Simulation summary

At the DD-PBE0 on HSE06 geometries level, the vacancy-germanium pair (V_N–Ge_Ga) in GaN (gallium(III) nitride) (charge +1, spin 1/2, about C3v symmetry, nucleus: Ga with 3 N at 1.94 Å, 3.19 Å from the atom with the most spin, mean of 3 alike) (remark: the isotropic part lacks core polarization) shows an isotropic ⁶⁹Ga hyperfine coupling a of 278 MHz and an axial ⁶⁹Ga hyperfine coupling b (A∥ = a + 2b) of 16.4 MHz.

At the DD-PBE0 on HSE06 geometries level, Li on Ga's site next to interstitial H in beta-Ga2O3 (C2/m) (charge 0, spin 1/2, on the Ga site with 4 O at a mean 1.84 Å, about C1 symmetry, nucleus: Ga with 4 O at 1.83 to 1.86 Å, 3.28 Å from the atom with the most spin) (remark: the isotropic part lacks core polarization) shows an isotropic ⁶⁹Ga hyperfine coupling a of -16.2 MHz and an axial ⁶⁹Ga hyperfine coupling b (A∥ = a + 2b) of 0.53 MHz.